Calculations on GeSiO4 (I-4) (-3% uniaxial deformation along [100]) with rigid-ion Morse (force field) (remark: doubtful) yield an energy relative to the unstrained structure of 6.249 meV per atom and a stress along the uniaxial loading direction (positive for tension) of -3.290 GPa.

Calculations on the nickel cobalt telluride NiCo2Te4 (Fd-3m) with PBEsol yield an E_f of -0.26 eV atom⁻¹.

With SevenNet-l3i5 (machine-learned potential), we obtain for the Fe-Co-Pd compound Fe2CoPd (P4/mmm) (remark: doubtful: it relaxed to a cell whose proportions differ from the given one's by over 8%; without LO-TO splitting) a highest optical phonon frequency at Γ of 217 cm^-1.

With PBEsol, we obtain for Sc2In2AlN5 (Imm2) a theoretical band gap of 1.44 eV.

With PBEsol, we obtain for Cu2Al2Se3Te (C2) (-0.8% uniaxial strain along [100]) a theoretical minimum direct band gap of 0.937 eV.

With PBEsol, we obtain for the Li-Au-Ga-Pb compound Li4Au2GaPb (R3m) (biaxially strained by -3% in the (10-10) plane) a theoretical band gap of 0.00 eV.

With r2SCANh, we obtain for the hafnium titanium oxide HfTiO4 (P21/c) (uniaxial [100] strain of +2%, laterally clamped) a theoretical band gap of 3.43 eV. In the lab, HfTiO4 (orthorhombic, Pbcn) shows an optical gap of 3.42 eV (film, annealed, indirect allowed transition, XPS Hf:Ti 0.38:0.62, optical absorption).

With PBEsol, we obtain for the tin oxide SnO2 (P3221) (using the TiO2 cell parameters) a theoretical minimum direct band gap of 2.011 eV. When SnO2 (P42/mnm) is measured, the band gap is 3.5 eV (n-type electrode).